Computed values

Calculations on LaAg2Si2 (I4/mmm) with HSE06 hybrid DFT (remark: without LO-TO splitting) yield a top optical phonon of 437 cm-1. Calculations on K6B2AsP3 (P1) with GGA-PBEsol yield a volume of 28.6 Å³/atom.